cubic Y2Ni2O7 (space group Fd-3m, #227) | HSE | calculated min. direct gap 1.82 eV | calculated Eg (with SOC) 1.82 eV